Calculated properties

Formula	Space group	Case	Method	Remark	a_iso(¹¹⁹Sn) [MHz]	Axial component b of the tin-119 hyperfine tensor (A∥ = A_iso + 2b) [MHz]
rutile tin(IV) oxide	-	gallium–aluminum defect pair (GaSn–AlSn), charge -1, spin 1/2, about Cs symmetry, nucleus: Sn with 6 O at 2.06 to 2.09 Å, 4.75 Å from the atom with the most spin	DD-PBE0 on HSE06 geometries	the isotropic part lacks core polarization	15.5	0.48
carbon	Fd-3m	vacancy–tin defect pair (VC–SnC), charge -1, spin 1/2, about C2h symmetry, nucleus: Sn with 6 C at 2.08 to 2.09 Å, part of the defect, 2.09 Å from the atom with the most spin	r2SCAN on HSE06 geometries	the isotropic part lacks core polarization	983	-12.9
aluminium nitride	-	aluminum-site tin (SnAl), charge 0, spin 1/2, about Cs symmetry, nucleus: Sn with 4 N at 2.10 to 2.16 Å, part of the defect and with the most spin	PBEsol on HSE06 geometries	this charge is never the stable one; the isotropic part lacks core polarization	-9980	-64.4